Simulation summary

DFT (r2SCAN) gives substitutional La replacing Hf at the monoclinic HfO2 (101) twin boundary (substituting on the most compressed Hf site, charge -1, one solute atom per 0.82 nm²) (remark: not checked against measurements; no finite-size charge correction) a ΔE_seg from a substitutional site in bulk HfO2 (negative = attractive) of -0.25 eV.